First-principles data

* vacancy-compensated Ga-doped Hf0.5Zr0.5O2 in the antipolar Pbca structure, 12.5% Ga on cation sites, 3.12% V_O on O sites, coherent with the (111) plane of the polar phase at +2% biaxial strain, in its own most stable orientation, one SQS supercell (Hf14Zr14Ga4O62): r²SCAN+rVV10 V per cation 33.71 Å³, in-plane film stress, averaged over the two in-plane directions (tensile > 0) 7.6 GPa